First-principles data

K2SnO3 (potassium stannate) (space group Pnma) | HSE06 | calculated least direct gap 3.99 eV | calculated band gap with spin-orbit coupling 3.99 eV
EuMn3InAl7Te16 (space group P1) | HSE06 | calculated least direct gap 2.24 eV | density 4.70 g/cm³ | energy above competing phases 50 meV/atom